C on Si's site with added F near the interface of nitrided SiO2 on the polar faces of 4H-SiC, 0.7 Å deep on the 4H-SiC side of interface 1, nitrided SiO2/Si-face 4H-SiC(0001) by HSE06 (remark: one site in one model; this method missed its lab check) → isotropic HFCC (29Si) of the atom with the largest spin population, charge state +2 -301.9 MHz